Computed values

At the HSE06 level, a nearest-neighbor N(O)–N(O) pair in rutile GeO2 (P4_2/mnm, No. 136) (charge -1, spin 1/2, about C1 symmetry, nucleus: Ge with 2 N at 1.83 to 1.91 Å and 4 O at 1.89 to 2.00 Å, 1.91 Å from the atom with the most spin) shows a nuclear quadrupole coupling constant CQ of ⁷³Ge of -33.5 MHz, an EFG asymmetry parameter η of 0.44, an integrated spin magnetization in the atom's Voronoi volume of -0.010 electrons, a l = 0 projected spin population in the atom's PAW sphere of -0.005 electrons, a Np↑ − Np↓ in the atom's PAW sphere of -0.011 electrons and a d-projected spin magnetization within the atom's PAW sphere of 0.001 electrons.